Calculated properties

KTl3CuCl5 [No. 38] / r²SCAN+rVV10 / theoretical energy gap: 1.5 eV
TeO2 [No. 14] / HSE06 hybrid DFT / theoretical energy gap: 3.3 eV [experiment: TeO2 (amorphous): optical gap 3.37 eV]
NiCrSe2 [P-3m1] / r2SCAN meta-GGA / theoretical energy gap: 0.0 eV
Zn2SiO4-II / HSE06 hybrid DFT / theoretical energy gap: 4.7 eV [experiment: Zn2SiO4 (willemite, R-3): band gap 5.4 eV]
Hg [No. 213] / r2SCAN meta-GGA / theoretical energy gap: 0.3 eV [experiment: Hg (solid): band gap 0 eV (a metal, no gap)]
Bi2O2Se [No. 139] / HSE06 hybrid DFT / theoretical energy gap: 1.1 eV
La2O2Te [No. 139] / HSE06 hybrid DFT / theoretical energy gap: 2.8 eV
SrMg2P2 [No. 139] / HSE06 hybrid DFT / theoretical energy gap: 1.2 eV
Na3Al3Sb4 [No. 220], start: r²SCAN / GW (G₀W₀@r²SCAN) / theoretical energy gap: 1.0 eV
Ba3W2O6N2 [No. 166] / r2SCAN meta-GGA / theoretical energy gap: 3.8 eV
Tl2Pt3S4 [No. 166] / HSE06 hybrid DFT / theoretical energy gap: 1.8 eV
Ta2O3Cl4 [C2/m] / r²SCAN+rVV10 / theoretical energy gap: 2.7 eV